Q: What does DFT (LDA) give for monoclinic ordered MnSi₀.₅Ge₀.₅ (P2₁)?
A: The density of states within about 0.2 eV of the Fermi energy is 0.825 states/eV per atom, the spin polarization around the Fermi energy is -27.73 % and the largest local magnetic moment (spin contribution) is 0.958 μB.

Task: estimate the HLE17 result for TaV2 (Fd-3m) (on the lattice of TaMo2).
Answer: density of states within about 0.2 eV of the Fermi energy 1.665 states/eV per atom